When TaNb6 (space group I4/mmm) is calculated with r2SCAN+SOC, the density of states within about 0.4 eV of the Fermi energy is 1.371 states/eV per atom.
When a (010)-oriented Mo2AsS2 surface (space group P21/m) (9.5 Å slab) is calculated with PBEsol, the density of states within about 0.2 eV of the Fermi energy is 0.450 states/eV per atom.
When ordered ZrTe0.25S0.25Se1.5 (space group Pm) is calculated with r2SCAN+D3(BJ), the theoretical density is 5.238 g/cm^3, the mean NN distance is 2.669 Å, the lattice parameter along the a axis is 6.570 Å, the b is 3.806 Å, the c-axis lattice parameter is 12.66 Å and the angle β between the conventional lattice vectors a and c is 90.07 deg.
We ran SevenNet-0 (machine-learned potential) on Hf6CO2 (space group P-31m) and found that its Hill-averaged shear modulus G_H is 41.66 GPa, its Young's modulus E in the Hill approximation is 115.5 GPa, its C11 is 236.0 GPa, its C12 is 152.1 GPa, its C13 is 138.1 GPa and its C33 is 207.8 GPa.
When CaSn3GeO9 (space group C2) is calculated with MACE-MPA-0 (machine-learned potential), the aggregate shear-wave velocity V_S is 2.244 km s⁻¹ and the Debye temperature Θ_D from the average sound velocity is 307.1 K.
We ran r²SCAN on a (11-20)-oriented ordered Mg0.5Cd0.5S surface (space group R3m) (10.2 Å slab) and found that its surface energy γ is 0.6 J m-2.
When Hf4Mn (space group I4/m) is calculated with MS-B86bl, the E_form is -0.1 eV/atom.
When ZrNb2MoS8 (space group Pmm2) is calculated with HSE06+D3(BJ), the density of states within about 0.4 eV of the Fermi energy is 0.218 states/eV per atom, the spin polarization around the Fermi energy is 32.53 % and the maximum site-projected spin moment is 0.443 μB.
When NaErCl4 (space group P2/c) is calculated with PBEsol+SOC, the total magnetic moment per atom is 0.5 μ_B/atom.
When a neutral missing manganese atom in MnPd6In (space group P4/mmm) (32-atom supercell, referenced to the pure elements) is calculated with HSE06 (remark: doubtful: it includes the strain energy of another functional's geometry), the formation enthalpy is 3.3 eV.
When the (100) surface of Hf2PdSi2 (space group Immm) (5.7 Å film) is calculated with LDA, the density of states within about 0.2 eV of the Fermi energy is 0.634 states/eV per atom.
When LaIrZn (space group P-6m2) is calculated with r²SCAN, the density of states within about 0.2 eV of the Fermi energy is 0.449 states/eV per atom and the ⟨v_F⟩ is 4.416 10⁵ m/s.